{"compound": "GaN", "system": "gallium monovacancy paired with an iron-for-gallium substitution (V(Ga)–Fe(Ga)), net spin 6 μB at charge -2 and 5 μB at charge -3, in a metastable form at charge -3", "method": "HSE06 + one-dimensional multiphonon theory", "remark": "the spin is unsure; the carrier changes its orbital on the way; such values missed their lab check badly, and real capture can be far faster", "direct MPE electron capture cross section at 300 K (initial charge -2) [cm²]": 2e-20, "direct MPE electron capture cross section at 150 K (initial charge -2) [cm²]": 1.9e-21, "direct MPE electron capture cross section at 450 K (initial charge -2) [cm²]": 6.4e-20, "Cn (300 K, direct multiphonon capture, defect charge q = -2 before capture) [cm³/s]": 5.3e-13, "Eσ for electron capture near 300 K, initial charge state q = -2 [eV]": 0.08}
{"compound": "ordered Hf0.5Zr0.5O2", "space_group": "Pc, no. 7", "system": "nitrogen-for-oxygen substitution (N(O)), on the O site with 1 Hf + 2 Zr neighbours at a mean 2.11 Å, net spin 0 μB at charge +3 and 1 μB at charge +2, in a metastable form at charge +2", "method": "HSE06 + one-dimensional multiphonon theory", "remark": "it has rearranged away from the named sites; a lower electronic state was found; the carrier changes its orbital on the way; one vibration describes it poorly; from an extrapolated curve; near or past the s-wave limit, so it only shows fast capture; such values missed their lab check badly, and real capture can be far faster", "direct MPE electron capture cross section at 300 K (initial charge +3) [cm²]": 1.5e-12, "direct MPE electron capture cross section at 150 K (initial charge +3) [cm²]": 3.2e-12, "direct MPE electron capture cross section at 450 K (initial charge +3) [cm²]": 9.1e-13, "Cn (300 K, direct multiphonon capture, defect charge q = +3 before capture) [cm³/s]": 1.3e-05, "Eσ for electron capture near 300 K, initial charge state q = +3 [eV]": -0.03}
{"compound": "C-type Y2O3", "system": "germanium-for-yttrium substitution (Ge(Y)), on the Y site with 6 O neighbours at a mean 2.28 Å, net spin 1 μB at charge 0 and 0 μB at charge -1", "method": "HISS + one-dimensional multiphonon theory with HSE06 coupling", "remark": "one charge is never the lowest (negative U); one vibration describes it poorly; such values missed their lab check badly, and real capture can be far faster", "direct MPE electron capture cross section at 300 K (initial charge 0) [cm²]": 1.7e-17}
{"compound": "BN", "space_group": "F-43m, no. 216", "system": "manganese-for-boron substitution (Mn(B)), net spin 4 μB at charge 0 and 5 μB at charge -1", "method": "HISS + one-dimensional multiphonon theory with HSE06 coupling", "remark": "the carrier changes its orbital on the way; from an extrapolated curve; other routes probably dominate; such values missed their lab check badly, and real capture can be far faster", "hole capture cross section by direct multiphonon emission at 300 K for the defect in charge state -1 [cm²]": 1.7e-23}
{"compound": "HfO2", "space_group": "Pca21, no. 29", "system": "zirconium-for-hafnium substitution (Zr(Hf)), net spin 0 μB at charge 0 and 1 μB at charge -1", "method": "DD-r2SCAN + one-dimensional multiphonon theory with HSE06 coupling", "remark": "from an extrapolated curve; such values missed their lab check badly, and real capture can be far faster", "direct MPE electron capture cross section at 300 K (initial charge 0) [cm²]": 1.6e-14}
{"compound": "GaP", "system": "gallium monovacancy (V(Ga)), net spin 2 μB at charge -1 and 1 μB at charge -2", "method": "HSE06 + one-dimensional multiphonon theory", "remark": "the carrier changes its orbital on the way; from an extrapolated curve; other routes probably dominate; such values missed their lab check badly, and real capture can be far faster", "hole capture cross section by direct multiphonon emission at 300 K for the defect in charge state -2 [cm²]": 1.6e-21, "hole capture cross section by direct multiphonon emission at 150 K for the defect in charge state -2 [cm²]": 2.3e-23, "hole capture cross section by direct multiphonon emission at 450 K for the defect in charge state -2 [cm²]": 4.8e-20, "hole capture coefficient Cp at 300 K by direct multiphonon capture, initial charge state -2 [cm³/s]": 2.2e-14, "Ea(σp) near 300 K, q = -2 before capture [eV]": 0.20}
{"compound": "diamond cubic Si", "space_group": "Fd-3m", "system": "C on Si's site next to interstitial Fe, net spin 3 μB at charge +1 and 2 μB at charge 0, in a metastable form at charge 0", "method": "r2SCAN + one-dimensional multiphonon theory with HSE06 coupling", "remark": "the pair isn't bound at some charges; from an extrapolated curve; other routes probably dominate; such values missed their lab check badly, and real capture can be far faster", "hole capture cross section by direct multiphonon emission at 300 K for the defect in charge state 0 [cm²]": 7e-21}
{"compound": "zinc-blende GaAs", "space_group": "F-43m", "system": "interstitial Mo, net spin 2 μB at charge +2 and 1 μB at charge +1", "method": "HSE06 + one-dimensional multiphonon theory", "remark": "from an extrapolated curve; such values missed their lab check badly, and real capture can be far faster", "hole capture cross section by direct multiphonon emission at 300 K for the defect in charge state +1 [cm²]": 2.6e-16, "hole capture cross section by direct multiphonon emission at 150 K for the defect in charge state +1 [cm²]": 3.4e-17, "hole capture cross section by direct multiphonon emission at 450 K for the defect in charge state +1 [cm²]": 6.3e-16, "hole capture coefficient Cp at 300 K by direct multiphonon capture, initial charge state +1 [cm³/s]": 4.1e-09, "Ea(σp) near 300 K, q = +1 before capture [eV]": 0.07}
{"compound": "ZnGaInO4", "space_group": "P2/m, no. 10", "system": "zinc monovacancy paired with an aluminum-for-zinc substitution (V(Zn)–Al(Zn)), with its cations ordered, net spin 1 μB at charge 0 and 0 μB at charge -1", "method": "HISS + one-dimensional multiphonon theory with HSE06 coupling", "remark": "one charge is never the lowest (negative U); the carrier changes its orbital on the way; such values missed their lab check badly, and real capture can be far faster", "direct MPE electron capture cross section at 300 K (initial charge 0) [cm²]": 1.2e-18}
{"compound": "bixbyite In2O3", "system": "osmium-for-indium substitution (Os(In)), on the In site with 6 O neighbours at a mean 2.19 Å, net spin 2 μB at charge +3 and 3 μB at charge +2, in a metastable form at charge +2", "method": "r2SCAN + one-dimensional multiphonon theory with HSE06 coupling", "remark": "from an extrapolated curve; other routes probably dominate; such values missed their lab check badly, and real capture can be far faster", "direct MPE electron capture cross section at 300 K (initial charge +3) [cm²]": 3.8e-18}
{"compound": "4H-SiC", "space_group": "P63mc", "system": "interstitial C next to interstitial O, net spin 1 μB at charge +1 and 0 μB at charge 0", "method": "r2SCAN + one-dimensional multiphonon theory with HSE06 coupling", "remark": "from an extrapolated curve; such values missed their lab check badly, and real capture can be far faster", "hole capture cross section by direct multiphonon emission at 300 K for the defect in charge state 0 [cm²]": 8.5e-17}
{"compound": "monoclinic Ga2O3", "system": "zinc-for-gallium substitution (Zn(Ga)), on the Ga site with 4 O neighbours at a mean 1.84 Å, net spin 2 μB at charge +1 and 1 μB at charge 0, in a metastable form at charge 0", "method": "DD-r2SCAN + one-dimensional multiphonon theory with HSE06 coupling", "remark": "the host also self-traps holes; from an extrapolated curve; such values missed their lab check badly, and real capture can be far faster", "hole capture cross section by direct multiphonon emission at 300 K for the defect in charge state 0 [cm²]": 3.6e-15}
{"compound": "MgO", "system": "lead-for-magnesium substitution (Pb(Mg)), net spin 1 μB at charge +1 and 0 μB at charge 0", "method": "DD-r2SCAN + one-dimensional multiphonon theory with HSE06 coupling", "remark": "other routes probably dominate; such values missed their lab check badly, and real capture can be far faster", "direct MPE electron capture cross section at 300 K (initial charge +1) [cm²]": 2.1e-23}
{"compound": "corundum (Al2O3)", "system": "interstitial platinum (Pt(i)), net spin 0 μB at charge 0 and 1 μB at charge -1, in a metastable form at charge 0", "method": "HISS + one-dimensional multiphonon theory with HSE06 coupling", "remark": "one charge is never the lowest (negative U); one vibration describes it poorly; from an extrapolated curve; near or past the s-wave limit, so it only shows fast capture; such values missed their lab check badly, and real capture can be far faster", "direct MPE electron capture cross section at 300 K (initial charge 0) [cm²]": 5.8e-14}
{"compound": "beta-Si3N4", "system": "nitrogen monovacancy paired with a carbon-for-nitrogen substitution (V(N)–C(N)), on the N site with 3 Si neighbours at a mean 1.73 Å and the N site with 3 Si neighbours at a mean 1.74 Å, net spin 0 μB at charge +2 and 1 μB at charge +1, in a metastable form at charge +1", "method": "r2SCAN + one-dimensional multiphonon theory with HSE06 coupling", "remark": "one charge is never the lowest (negative U); such values missed their lab check badly, and real capture can be far faster", "hole capture cross section by direct multiphonon emission at 300 K for the defect in charge state +1 [cm²]": 3.5e-20}
{"compound": "monoclinic ZrO2", "space_group": "P21/c", "system": "Pd on Zr's site, net spin 2 μB at charge +2 and 1 μB at charge +1, in a metastable form at charge +1", "method": "HSE06 + one-dimensional multiphonon theory", "remark": "the same atoms are lower as another defect; the host also self-traps holes; such values missed their lab check badly, and real capture can be far faster", "hole capture cross section by direct multiphonon emission at 300 K for the defect in charge state +1 [cm²]": 2.1e-18, "hole capture cross section by direct multiphonon emission at 150 K for the defect in charge state +1 [cm²]": 1.6e-19, "hole capture cross section by direct multiphonon emission at 450 K for the defect in charge state +1 [cm²]": 7e-18, "hole capture coefficient Cp at 300 K by direct multiphonon capture, initial charge state +1 [cm³/s]": 1.3e-11, "Ea(σp) near 300 K, q = +1 before capture [eV]": 0.09}
{"compound": "antiferrodistortive TiSrO3", "system": "iridium-for-titanium substitution (Ir(Ti)), net spin 1 μB at charge 0 and 0 μB at charge -1", "method": "HISS + one-dimensional multiphonon theory with HSE06 coupling", "remark": "depends on the cell's size; may include a distortion of the host itself; from an extrapolated curve; other routes probably dominate; such values missed their lab check badly, and real capture can be far faster", "hole capture cross section by direct multiphonon emission at 300 K for the defect in charge state -1 [cm²]": 1.4e-20}
{"compound": "wurtzite AlN", "space_group": "P63mc", "system": "P on Al's site, net spin 1 μB at charge +1 and 0 μB at charge 0, in a metastable form at charge 0", "method": "HISS + one-dimensional multiphonon theory with HSE06 coupling", "remark": "one charge is never the lowest (negative U); one vibration describes it poorly; such values missed their lab check badly, and real capture can be far faster", "direct MPE electron capture cross section at 300 K (initial charge +1) [cm²]": 1.1e-13}
{"compound": "zinc-blende ZnS", "system": "phosphorus-for-sulfur substitution (P(S)), net spin 1 μB at charge +2 and 0 μB at charge +1", "method": "r2SCAN + one-dimensional multiphonon theory with HSE06 coupling", "remark": "one charge is never the lowest (negative U); the spin is unsure; one charge would lose its carrier to a band; such values missed their lab check badly, and real capture can be far faster", "hole capture cross section by direct multiphonon emission at 300 K for the defect in charge state +1 [cm²]": 4.5e-24}
{"compound": "rhombohedral AlLaO3", "system": "oxygen monovacancy (V(O)), net spin 0 μB at charge +2 and 1 μB at charge +1", "method": "HISS + one-dimensional multiphonon theory with HSE06 coupling", "remark": "other routes probably dominate; such values missed their lab check badly, and real capture can be far faster", "direct MPE electron capture cross section at 300 K (initial charge +2) [cm²]": 9.8e-15}
{"compound": "α-quartz GeO2", "space_group": "P3121", "system": "Al on Ge's site, net spin 2 μB at charge +1 and 1 μB at charge 0, in a metastable form at charge 0", "method": "DD-r2SCAN + one-dimensional multiphonon theory with HSE06 coupling", "remark": "the carrier changes its orbital on the way; from an extrapolated curve; near or past the s-wave limit, so it only shows fast capture; such values missed their lab check badly, and real capture can be far faster", "hole capture cross section by direct multiphonon emission at 300 K for the defect in charge state 0 [cm²]": 6.3e-15}
{"compound": "HfSiO4", "space_group": "I41/amd", "system": "N on O's site, net spin 1 μB at charge 0 and 0 μB at charge -1", "method": "r2SCAN + one-dimensional multiphonon theory with HSE06 coupling", "remark": "from an extrapolated curve; other routes probably dominate; near or past the s-wave limit, so it only shows fast capture; such values missed their lab check badly, and real capture can be far faster", "hole capture cross section by direct multiphonon emission at 300 K for the defect in charge state -1 [cm²]": 2e-14}
{"compound": "CdTe", "system": "niobium-for-cadmium substitution (Nb(Cd)), net spin 1 μB at charge +2 and 2 μB at charge +1", "method": "r2SCAN + one-dimensional multiphonon theory with HSE06 coupling", "remark": "one charge would lose its carrier to a band; other routes probably dominate; depends on where the coupling is taken; such values missed their lab check badly, and real capture can be far faster", "hole capture cross section by direct multiphonon emission at 300 K for the defect in charge state +1 [cm²]": 2.2e-23}
{"compound": "zircon-type ZrSiO4", "system": "aluminum-for-silicon substitution (Al(Si)), net spin 2 μB at charge +1 and 1 μB at charge 0", "method": "HSE06 + one-dimensional multiphonon theory", "remark": "the same atoms are lower as another defect; from an extrapolated curve; such values missed their lab check badly, and real capture can be far faster", "hole capture cross section by direct multiphonon emission at 300 K for the defect in charge state 0 [cm²]": 5.4e-17, "hole capture cross section by direct multiphonon emission at 150 K for the defect in charge state 0 [cm²]": 6.7e-18, "hole capture cross section by direct multiphonon emission at 450 K for the defect in charge state 0 [cm²]": 1.6e-16, "hole capture coefficient Cp at 300 K by direct multiphonon capture, initial charge state 0 [cm³/s]": 3.2e-10, "Ea(σp) near 300 K, q = 0 before capture [eV]": 0.08}